First-principles data

With vdW-DF-C09, we obtain for ZrGeSi4N8 (space group Pm) (remark: doubtful: it includes the strain energy of another functional's geometry) an energy of mixing ΔE_mix (reference states: GeSi2N4 and ZrSi2N4, both in space group Pm) of 21.52 meV per atom.